{"formula": "orthorhombic intermetallic Mn15Co", "sg": "Cmmm", "case": "with the lattice vectors of V15Co", "xc": "r2SCAN", "electronic density of states near the Fermi level (within about 0.4 eV) [states/eV per atom]": 0.992, "spin polarization near the Fermi level [%]": -25.33, "maximum site-projected spin moment [μB]": 3.674}
{"formula": "SiO2", "sg": "I41/amd", "xc": "r2SCAN", "a-axis length [Å]": 7.155, "lattice parameter c [Å]": 42.05, "density ρ [g cm⁻³]": 1.668, "average nearest-neighbor distance [Å]": 1.611, "shortest O–neighbor distance in the first coordination shell [Å]": 1.605, "maximum distance from O to its first-shell neighbors [Å]": 1.623, "experiment": "SiO2 (phase not stated): density 2.65 g/cm³ (crystalline)"}